DFT results

We ran PET-OMat-S (machine-learned potential) on substitutional cobalt on the aluminum site (CoAl) (site 2 of 2) in Sc3In3Al2N8 (P3m1, No. 156) (1 in 4) and found that its substitutional energy is 4.43 eV.
We ran PET-MAD-S 1.6 (machine-learned potential) on a (10-11) slab of Ti3Al (P6_3/mmc, No. 194) (13.5 Å film) and found that its E_surf is 2.40 J m⁻².
We ran r²SCAN on a (010) slab of AgTl2CrCl6 (C2/m, No. 12) (13.8 Å film) and found that its IP is 6.87 eV.
When Mg5Pd4Ni (P4/mmm, No. 123) is calculated with GGA-PBEsol, the formation energy from the elements is -0.58 eV per atom.
When a (11-20) slab of HgZn3S4 (P3m1, No. 156) (7.7 Å film) is calculated with HISS, the calculated smallest valence-to-conduction band gap at the same k-point is 3.316 eV.
When Ni13Au3 (Amm2, No. 38) is calculated with LDA (remark: doubtful: the average over energy may be far from the value at the Fermi level itself, and can even change the other way), the spin polarization near the Fermi level is -59.98 %.
When a neutral nitrogen vacancy defect (VN) in Ti3NbN (Pm-3m, No. 221) (35-atom cell) is calculated with optB88-vdW, the DOS within ~0.4 eV of EF is 0.842 states/eV per atom.
When substitutional silver on the germanium site (AgGe) in PdNiGe (P4/nmm, No. 129) (1 in 8) is calculated with GGA-PBEsol, the DOS within ~0.4 eV of EF is 0.367 states/eV per atom.